DFT results

1. TaMnFeGe [F-43m], holes: HSE06+SOC Seebeck coefficient at 900 K and a carrier concentration of 1e+18 cm⁻³ 678 μV K⁻¹, Seebeck coefficient at 900 K and a carrier concentration of 1e+19 cm⁻³ 489 μV K⁻¹, Seebeck coefficient at 900 K and a carrier concentration of 1e+20 cm⁻³ 301 μV K⁻¹, Seebeck coefficient at 900 K and a carrier concentration of 1e+21 cm⁻³ 144 μV K⁻¹
2. VO₄Se [P2₁/c], 300 K: r2SCAN+U median heat-carrier speed in the least thermally conductive direction 1.6 km s⁻¹, median relaxation time of heat-carrying phonons along the lowest-κ direction 1.5 ps
3. TeS [P1], hole carriers: r2SCAN+SOC (remark: The undoped crystal's own electrons and holes change the coefficient by 10 μV/K or more up to 10¹⁸ per cm³ at 900 K, and the second set's often at heavier doping and lower temperature too. Those values hang on the gap, and on giving electrons and holes the same relaxation time. r2SCAN usually makes a gap too narrow. HSE06 gives these bands a gap of 1.33 eV) maximum PF/τ at 300 K 21 ×10¹⁰ W/(m K² s), maximum PF/τ at 600 K 49 ×10¹⁰ W/(m K² s), maximum PF/τ at 900 K 70 ×10¹⁰ W/(m K² s)
4. La₂NI₃ [C2/m]: r2SCAN+rVV10 one-dimensional r.m.s. amplitude of vibration of lanthanum atoms at 298 K 0.106 angstrom, one-dimensional r.m.s. amplitude of vibration of nitrogen atoms at 298 K 0.115 angstrom, one-dimensional r.m.s. amplitude of vibration of iodine atoms at 298 K 0.123 angstrom
5. β′-As₂Te₃: HSE06 undoped Seebeck coefficient at 300 K -508 μV K⁻¹, undoped Seebeck coefficient at 600 K -233 μV K⁻¹, undoped Seebeck coefficient at 900 K -119 μV K⁻¹
6. SiSb [C2/m]: r2SCAN+rVV10 and r2SCAN vibrational frequency with the highest IR intensity 230 1/cm, integrated intensity of the strongest infrared absorption band 14.6 km/mol, sum of IR intensities 49.1 km/mol, ω_LO,max 476 1/cm
7. Zn₂MgAgSe₄ [I4̄2m]: r2SCAN+rVV10 maximum phonon frequency 302 1/cm, average phonon frequency 148 1/cm, Θ_D from the first moment of the phonon DOS 285 K, width of the largest phonon bandgap 49 1/cm, zero-point vibrational energy (ZPVE) 27.6 meV atom⁻¹, gravimetric heat capacity at constant volume (298 K) 0.327 kJ/(kg K)
8. NbOF₃ [Cmcm], 300 K: r2SCAN+rVV10 ω at 50% κ_ph accumulation (100 nm grains) 104 1/cm, ω at 90% κ_ph accumulation (100 nm grains) 443 1/cm
9. stannite-type SnCoCu₂S₄: r2SCAN (remark: without LO-TO splitting) highest-frequency Γ mode without LO–TO splitting 343 1/cm
10. MnSb2O6 [P-31m], at 600 K: r2SCAN+U lattice thermal conductivity κ_L 4.9 W/(m·K), monoisotopic lattice thermal conductivity 4.9 W/(m·K), lattice thermal conductivity at a grain size of 100 nm 3.8 W/(m·K), lattice thermal diffusivity α_L 1.6 mm²/s, ρc_v 3.11 MJ/(m³ K), heat-capacity-weighted anharmonic phonon linewidth as a percentage of frequency 2.7
11. Sc₂SeS₂ [Immm]: r2SCAN+SOC n_i at 900 K 8.4e+15 per cm³
12. In₂Zn₃Se₆ [R3]: r2SCAN and r2SCAN+rVV10 largest electro-optic tensor element r_ij 5.37 pm/V, max. electro-optic FOM (n³r) 93.3 pm/V, largest n³r divided by the dielectric constant along the field 8.42 pm/V
13. CoAs₂ [P2₁/c]: r2SCAN (remark: without LO-TO splitting) highest-frequency Γ mode without LO–TO splitting 323 1/cm
14. HfLi₂F₆ [P3̄1m]: r2SCAN temperature derivative of the conduction band minimum energy at 300 K without thermal expansion -0.82 meV/K, zero-point shift ΔE_CBM excluding lattice expansion -709 meV, CBM renormalization at 300 K without thermal expansion -822 meV
15. GaTeCl [Pnnm], 600 K: r2SCAN+rVV10 ω at 50% κ_ph accumulation (100 nm grains) 41 1/cm, ω at 90% κ_ph accumulation (100 nm grains) 96 1/cm
16. gamma-Nb₄N₃: r2SCAN temperature derivative of thermal pressure in the a direction at 300 K 5.7 MPa/K, thermal pressure slope ∂P_th/∂T along b at 300 K 5.7 MPa/K, temperature derivative of thermal pressure in the c direction at 300 K 7.0 MPa/K
17. Al₅Si [Cmmm]: r2SCAN TCR at 300 K 0.38 % per K, electrical resistivity at 77 K 0.56 uOhm cm, resistivity of a 8 nm nanowire along the most favorable of the three axes at 300 K 13 uOhm cm, electronic mean free path λ at T = 300 K weighted by contribution to the current 13 nm, Drude scattering time τ at 300 K 8.2 fs, electronic thermal conductivity from the Wiedemann–Franz law at 300 K 150 W/(m·K)
18. BiPO4 [P21/m], at 600 K: r2SCAN phonon frequency below which 50% of the heat is carried 52 1/cm, phonon frequency below which 90% of the heat is carried 479 1/cm
19. Fe₂HPO₃F₂ [Pnma]: r2SCAN+U and HSE06 ω_LO,max 2567 1/cm
20. orthorhombic NiLi₂O₂, 600 K: r2SCAN+U lattice thermal conductivity κ_L 15 W/(m·K), monoisotopic lattice thermal conductivity 15 W/(m·K), lattice thermal conductivity at a grain size of 100 nm 11 W/(m·K), lattice thermal diffusivity α_L 3.6 mm²/s, ρc_v 4.09 MJ/(m³ K), heat-capacity-weighted anharmonic phonon linewidth as a percentage of frequency 3.2
21. ZrAg₂Te₃ [C2/m]: r2SCAN+SOC (remark: The undoped crystal's own electrons and holes change the coefficient by 10 μV/K or more up to 10¹⁹ per cm³ at 600 K and up to 10²⁰ at 900 K, and the second set's often at heavier doping and lower temperature too. Those values hang on the gap, and on giving electrons and holes the same relaxation time. r2SCAN usually makes a gap too narrow. HSE06 gives these bands a gap of 0.77 eV) undoped Seebeck coefficient at 300 K 202 μV K⁻¹, undoped Seebeck coefficient at 600 K 69 μV K⁻¹, undoped Seebeck coefficient at 900 K 47 μV K⁻¹
22. C₁₆H₂₄AgKN₄O₁₂ [I4/m]: r2SCAN+rVV10 vibrational contribution to the free energy at 50 K 200 meV atom⁻¹, vibrational contribution to the free energy at 100 K 199 meV atom⁻¹, vibrational contribution to the free energy at 200 K 192 meV atom⁻¹, vibrational contribution to the free energy at 298 K 181 meV atom⁻¹, vibrational contribution to the free energy at 600 K 126 meV atom⁻¹, vibrational contribution to the free energy at 1000 K 15 meV atom⁻¹
23. MgS [P63mc], holes: HSE06+SOC Seebeck coefficient at 300 K and a carrier concentration of 1e+18 cm⁻³ 621 μV K⁻¹, Seebeck coefficient at 300 K and a carrier concentration of 1e+19 cm⁻³ 424 μV K⁻¹, Seebeck coefficient at 300 K and a carrier concentration of 1e+20 cm⁻³ 240 μV K⁻¹, Seebeck coefficient at 300 K and a carrier concentration of 1e+21 cm⁻³ 113 μV K⁻¹
24. CrAlPt₂O₈ [Immm], 300 K: r2SCAN ω at 50% κ_ph accumulation (100 nm grains) 138 1/cm, ω at 90% κ_ph accumulation (100 nm grains) 264 1/cm